{"compound": "NbB3", "space_group": "R-3m", "method": "r²SCAN", "volume per atom [Å^3/atom]": 9}
{"compound": "wurtz-stannite AgCd2GaS4", "system": "-3.6% strain along [001], no Poisson relaxation", "method": "r²SCAN", "harmonic average of the effective mass of holes over crystal directions [m0]": 0.534, "energy relative to the unstrained structure [meV per atom]": 10.67, "σ (uniaxial, tension positive) [GPa]": -3.811}
{"compound": "Zn4Te2SSe", "space_group": "Cm", "method": "GGA-PBEsol", "CBM effective mass [m0]": 0.11}
{"compound": "P13C2", "space_group": "R-3m", "method": "SCAN+rVV10", "formation energy [eV atom⁻¹]": 0.8}
{"compound": "TaCo2Ni", "space_group": "I-4m2", "system": "under +1.5% shear between [100] and [001]", "method": "HISS", "calculated bandgap energy [eV]": 0.0}
{"compound": "antimony trisulfide", "space_group": "P2_1/m", "method": "r2SCAN+D3(BJ)", "calculated lowest direct bandgap [eV]": 1.234, "experiment": "Sb2S3 (Pnma): smallest direct gap = 1.72 eV (single crystal, direct, optical absorption)"}
{"compound": "MgZn3S3Te", "space_group": "P3m1", "method": "GGA-PBEsol", "remark": "without LO-TO splitting", "maximum zone-center phonon frequency (no LO-TO splitting) [cm^-1]": 381}
{"compound": "Ti5Al2CN2", "space_group": "R-3m", "method": "r2SCAN+SOC", "DOS near E_F (about ±0.2 eV) [states/eV per atom]": 0.434}
{"compound": "Y2Al3InN6", "space_group": "P1", "method": "GGA-PBEsol", "CBM effective mass [m0]": 0.30}
{"compound": "silicon diselenide", "space_group": "P-3m1", "method": "HSE06+D3", "lattice constant a [angstrom]": 3.458, "unit-cell parameter c [angstrom]": 6.249, "theoretical density [g/cc]": 4.773, "⟨d_NN⟩ [angstrom]": 2.444, "shortest bond length from Se to its first coordination sphere [angstrom]": 2.444, "longest Se bond length in the first coordination shell [angstrom]": 2.444, "experiment": "SiSe2 (Ibam): density = 3.65 g/cm³"}
{"compound": "Tl2NbO3F", "space_group": "I4mm", "method": "GGA-PBEsol", "remark": "without LO-TO splitting", "maximum zone-center phonon frequency (no LO-TO splitting) [cm^-1]": 763}
{"compound": "rock-salt zinc oxide", "space_group": "Fm-3m", "system": "-0.75% [001] uniaxial strain", "method": "LDA+U", "energy relative to the unstrained structure [meV per atom]": 0.319, "σ (uniaxial, tension positive) [GPa]": -1.418}